Simulation summary

PET-MAD-S 1.6 (machine-learned potential) run on W4Si3C [Fmm2, #42] finished: V/N = 14 Å3/atom
DFT-PBEsol run on lanthanum thallium sulfide LaTlS2 [R-3m, #166] finished: θ_D from the mean sound velocity = 213.5 K